{"formula": "Mg at the Σ9 (221)[11̄0] symmetric tilt boundary in body-centred cubic Mo", "case": "solute coverage 1.12 atoms/nm²", "xc": "DFT (r2SCAN)", "remark": "this method missed its lab check", "segregation energy from its most stable site in bulk Mo (negative if bound) (most stable site) [eV]": -0.93}